Computed values

formula	symmetry	case	method	remark	result
monoclinic V2Pt3S3Se7	Cm	atomically thin sheet, 1L	HSE06+D3(BJ)	doubtful	IP 5.78 eV
NiO2	R-3m	sheet, 4 layers	HSE06+D3	-	cleaving energy 0.29 J m-2
CaSn4Se6	-	film with its surfaces parallel to the (100) planes, ~9 Å thick, indexed on the ordered crystal's axes	BEEF-vdW	-	electronic density of states near the Fermi level (within about 0.2 eV) 0.415 states/eV per atom
In2Ga4Te5Se	-	atomically thin sheet	HSE	doubtful	IP 5.56 eV
Ta4Mn	I4/m	-	HSE	doubtful: it includes the strain energy of another functional's geometry	E_form 0.20 eV per atom
trigonal Hf2CoCu3Al2	P3m1	copper-site nickel (Ni_Cu) (next to 3 Al, 3 Co, 1 Cu and 4 Hf), 1/12 substitution	SOGGA11	-	energy of substitution -0.75 eV
trigonal Li3TbBi2	P-3m1	-	vdW-DF2	-	net spin moment 0.96 Bohr magnetons per atom
Ni3GeTe2	P63/mmc	sheet, 2 layers	r2SCAN+rVV10	-	electronic density of states near the Fermi level (within about 0.2 eV) 0.542 states/eV per atom
(101) tetragonal Co4Pt3 surface	I4/mmm	7.9 Å thick layer	GGA-PBEsol	-	surface energy per unit area 2.50 J m-2
cubic BaPt4In	F-43m	neutral barium vacancy (V_Ba), supercell size: 24 atoms	rMS-RPBEl	-	electronic density of states near the Fermi level (within about 0.4 eV) 0.634 states/eV per atom
(110) cubic MnRuIrGe surface	F-43m	4.2 Å thick layer	r²SCAN	doubtful	surface energy per unit area 1.90 J m-2
BeSiSb2	I-42d	(110) surface, 12.3 Å film	DFT-LDA	-	IP 4.92 eV